Calculated properties

We ran LDA + Kubo-Greenwood on PBEsol geometries on randomly distributed substitutional Ga on Al sites in cubic Al (aluminum) (Fm-3m) (concentration of 25.0 per 100 host sites, no thermal vibrations, isotropic average) (remark: a cell changed shape, which a film might not allow) and found that its residual resistivity ρ0 is 2.9 μΩ-cm and its residual resistivity per unit defect concentration is 0.12 μΩ cm per % of sites.

We ran r²SCAN + Kubo-Greenwood on PBEsol geometries on randomly distributed substitutional Sn on Rh sites in cubic Rh (rhodium metal) (Fm-3m) (concentration of 5.8 per 100 host sites, no thermal vibrations, isotropic average) and found that its residual resistivity ρ0 is 21.0 μΩ-cm and its residual resistivity per unit defect concentration is 3.6 μΩ cm per % of sites.

When randomly placed S atoms on Mo sites in Mo (Im-3m) (3.0 per 100 lattice sites, atoms at rest, averaged over directions) is calculated with LDA + Kubo-Greenwood on PBEsol geometries, the residual resistivity ρ0 is 26.6 μΩ-cm and the residual resistivity per unit defect concentration is 8.9 μΩ cm per % of sites.

We ran r²SCAN + Kubo-Greenwood on PBEsol geometries on Ru36Ta54N10 in the amorphous state (melt-quenched, static structure) (remark: this method missed its lab check on glasses; a learned potential made the glass) and found that its residual resistivity is 169 μΩ-cm.